{"formula": "FeIr2Pd", "sg": "R3m", "case": "(11-20) surface, 5.4 Å film", "xc": "DFT (PBEsol)", "calculated electronic band gap [eV]": 0.00}
{"formula": "TaRhAl2", "sg": "P4/mmm", "case": "(110) surface, 4.1 Å film", "xc": "HSEsol", "calculated electronic band gap [eV]": 0.00}
{"formula": "SrAl2S4", "sg": "Cccm", "xc": "HSE06 hybrid DFT", "calculated electronic band gap [eV]": 5.02}
{"formula": "Na4UO5", "sg": "I4/m", "xc": "DFT (PBEsol)", "calculated electronic band gap [eV]": 2.19}
{"formula": "Fe6CoPt2Ni", "sg": "P4mm", "case": "(110) surface, 3.8 Å film", "xc": "HSEsol", "calculated electronic band gap [eV]": 0.00}
{"formula": "Cd2Si", "sg": "Fm-3m, no. 225", "xc": "HSEsol", "calculated electronic band gap [eV]": 0.00}
{"formula": "Na2Cd2PSb", "sg": "Cm, no. 8", "xc": "vdW-DF2", "calculated electronic band gap [eV]": 0.00}
{"formula": "Co5Ni2", "sg": "C2/m", "xc": "HSE06 hybrid DFT", "calculated electronic band gap [eV]": 0.00}